a free-standing (110) film of 6 cation layers cut from tetragonal (P42/nmc) Hf0.5Zr0.5O2, indexed on a 3.6 × 3.6 × 5.2 Å cell, Hf and Zr in alternate planes, with 1 HF taken up on each face per 26 Å² cell; one-shot HSE06 on r²SCAN+rVV10 orbitals and geometries (remark: not checked against measurements; it may have no barrier to the lower form; sensitive to the arrangement of H; only metastable; the k-mesh can miss a band edge); electron affinity from the bulk CBM, averaged over both surfaces 2.80 eV
polar orthorhombic HfO2 whose cation sites are 3.12% La and 3.12% Gd, with 1.56% of the O sites vacant to compensate, stress-free, one quasi-random Hf30LaGdO63 cell; r2SCAN (remark: not checked against measurements); bulk modulus (Voigt–Reuss–Hill average) 206 GPa; Hill-averaged shear modulus 108 GPa
bare TiN(100), WF6 adsorbed on a full inhibitor layer of aniline (bound by aniline → C6H6N* + ½ H2; 4.5 per nm²), 1.78 nm² cell; transition-state theory on r²SCAN+rVV10 (remark: not checked against measurements; with estimated vibrations); Arrhenius desorption activation energy of the intact molecule at 400 °C 0.43 eV; log10(A_des / s⁻¹) for molecular desorption at 400 °C 15.5; log10 k_des (k_des in s⁻¹) for desorption of the intact molecule at 250 °C 11.3; log10 k_des (k_des in s⁻¹) for desorption of the intact molecule at 400 °C 12.3; log10 k_des (k_des in s⁻¹) for desorption of the intact molecule at 550 °C 12.9
amorphous multicomponent oxide with In, Ga and Zn cations in a mole ratio of 1:3:6, Zn atom (bonded to 4 O; 3.68 Å from the defect) at interstitial H (charge +1; as a hydroxyl; nearest metals Zn at 2.4 Å, Ga at 2.5 Å, Zn at 2.6 Å, Zn at 2.8 Å and Zn at 2.9 Å); HSE06 on r²SCAN geometries (remark: such values missed their lab check; a learned potential made the glass; the sign means little, as η is near 1); electric quadrupole interaction constant C_Q(⁶⁷Zn) 24.8 MHz
acetylacetone (enol) adsorbed on hydroxylated monoclinic HfO2(-111), with 2.3 terminal OH and 2.3 bridging OH per nm², coverage 0.76 per nm², reacted: split into C5H7O2 (on Hf) and H (on O), 1 O-H bond opened; HSE06-D3//r²SCAN+rVV10 (remark: not checked against measurements; other products may be lower); reaction energy for chemisorption from the gas, with reaction at the surface (negative = exothermic) -2.03 eV
bare Ge(001)-(2×1) surface, biaxial strain −3.0%, neutral Si atom on Ge's site, 1.20 nm² cell; rev-vdW-DF2//r²SCAN+rVV10 (remark: r2SCAN+rVV10 missed its lab check); E(layer 6) − E(layer 9) -0.01 eV
gaseous SiH2MeCl⁻, doublet, anion of: chloro(methyl)silane; ωB97X-D3(BJ) (remark: the ion is at best metastable); lowest Hirshfeld spin population among terminal H ligands on the Si center 0.02; maximum Hirshfeld spin population (α − β) of one monoatomic hydrogen ligand on the central silicon 0.11; Hirshfeld spin population of the methyl group 0.05; spin population (Hirshfeld) of the chlorine atom 0.18
neutral Ti atom interacting with a neutral Bi atom in vacuum, lowest electronic state found, spin-unrestricted; scalar-relativistic r²SCAN; ⟨S²⟩ at 2.2 Å 1.25; ⟨S²⟩ at 2.4 Å 1.62
the aqueous cleavage of the Ge-O bond of Ge(OH)3-OH by HF2⁻, 3 further explicit waters, etchant at 1 mol/L, associative path; LC-ωPBE-D3(BJ)/SMD//B3LYP-D4 (remark: this method missed its lab check); free energy of the pre-reaction complex with respect to the isolated reactants at 25 °C 14.6 kJ mol⁻¹; ΔG of TS1 for Ge-F bond formation at 25 °C with respect to the separate reactants 34.4 kJ mol⁻¹; G_rel of the 1st intermediate (adduct, T = 25 °C, referenced to separated reactants) 16.4 kJ mol⁻¹; ΔG(TS2, 2 H transfers) vs. separated reactants at 25 °C 25.6 kJ mol⁻¹; ΔG(separated reactants → adduct Int2) at 25 °C 19.7 kJ mol⁻¹; G(TS3, Ge-O breaking) − ΣG(isolated reactants) at 25 °C 32.2 kJ mol⁻¹
RP-phase Sr2ZrO4, stress-free, space group P42/ncm, the ideal Ruddlesden-Popper cell's axes a ≤ b, single domain at 0 K and fixed strain; PBEsol; εs along a 27.3; static κ along the b axis 27.3; static dielectric tensor component εcc 15.4
bare C54-TiSi2(001), tricarbonyl(trimethylenemethane)ruthenium adsorbed on a full inhibitor layer of butanethiol (bound by BuSH → C4H9S* + H*; 5.1 per nm²), less one molecule per cell,, 1.57 nm² cell, gas at 10 Pa; transition-state theory on rev-vdW-DF2//r²SCAN+rVV10 (remark: not checked against measurements; the slab has a lower form; with estimated vibrations); lg θeq for molecular adsorption at 250 °C, with no reactions considered -10.0
CH2CNH adsorbed on Ni/Si-terminated NiSi(111); RPBE//rev-vdW-DF2 (remark: the same calculation in rev-vdW-DF2 missed its lab check on binding energies); ΔG_ads (harmonic approximation, 200 °C, 10 Pa) -0.27 eV; ΔG_ads (harmonic approximation, 300 °C, 10 Pa) 0.03 eV; ΔG_ads (harmonic approximation, 400 °C, 10 Pa) 0.32 eV